First-principles data

Si–N bond cleavage in Si(CH$_{3}$)$_{2}$(NH$_{2}$)-NHSiH$_{3}$ (a cluster model of SiCN) by HF together with H$_{3}$O⁺ in aqueous solution, explicit solvation by 3 extra waters, 1 molar etchant in preassociated form, associative channel / LC-ωPBE-D3(BJ)/SMD//B3LYP-D4 (remark: this method missed its lab check; ωB97M-V's Si-N barriers are far below those from measured etch rates) / Gibbs energy barrier at 25 °C (largest rise from the reactants or any minimum reached first) 28.9 kJ/mol / log10 of the Eyring rate per bond in s⁻¹ (25 °C, 1 mol/L of preassociated etchant) 7.7
attack by HF(aq) on the SiON model cluster Si(NHSiH$_{3}$)$_{2}$(OH)-OSiH$_{3}$ with rupture of the Si–O bond, 3 extra explicit H2O, [etchant] = 1 M, associative pathway / r2SCAN-D4/SMD//B3LYP-D4 (remark: this method missed its lab check) / Gibbs energy barrier at 25 °C (largest rise from the reactants or any minimum reached first) 50.3 kJ/mol / log10 of the Eyring rate per bond in s⁻¹ (25 °C, 1 mol/L of etchant) 4.0
scission of the Si-N bond of Si(OH)$_{2}$F-NHSiH$_{3}$ (a Si3N4 model cluster) by HF$_{2}$⁻ in aqueous solution, 3 extra explicit H2O, [etchant] = 1 M, associative pathway / ωB97M-V/SMD//B3LYP-D4 (remark: this method missed its lab check; ωB97M-V's Si-N barriers are far below those from measured etch rates) / Gibbs energy barrier at 25 °C (largest rise from the reactants or any minimum reached first) 35.9 kJ/mol / log10 of the Eyring rate per bond in s⁻¹ (25 °C, 1 mol/L of etchant) 6.5 / log10 of the second-order Eyring rate constant per bond in L mol⁻¹ s⁻¹ (25 °C, dilute limit) 6.5
Si–Si bond scission by HF$_{2}$⁻ in water for the silicon model cluster SiH$_{2}$(OH)–Si(SiH$_{3}$)$_{3}$, 3 extra explicit H2O, [etchant] = 1 M, associative pathway / ωB97M-V/SMD//B3LYP-D4 (remark: this method missed its lab check) / Gibbs energy barrier at 25 °C (largest rise from the reactants or any minimum reached first) 44.1 kJ/mol / log10 of the Eyring rate per bond in s⁻¹ (25 °C, 1 mol/L of etchant) 5.1 / log10 of the second-order Eyring rate constant per bond in L mol⁻¹ s⁻¹ (25 °C, dilute limit) 5.1